Calculated properties

MgZnSe$_2$ (P-4m2), rhenium-for-magnesium substitution, an ordered alloy by DD-RSH-CAM -> distance from the Re atom to its nearest neighbour, Se (charge +3) 2.34 Å, displacement of the Re atom from the lattice site (charge +3) 0.01 Å, distance from the Re atom to its nearest neighbour, Se (charge +1) 2.48 Å, displacement of the Re atom from the lattice site (charge +1) 0.03 Å, distance from the Re atom to its nearest neighbour, Se (charge 0) 2.56 Å, displacement of the Re atom from the lattice site (charge 0) 0.06 Å
cristobalite-like GeSe2 (I-42d), Re on Ge's site by HSE06 (remark: this charge state isn't settled) -> distance from the Re atom to its nearest neighbour, Se (charge -3) 2.27 Å, displacement of the Re atom from the lattice site (charge -3) 0.55 Å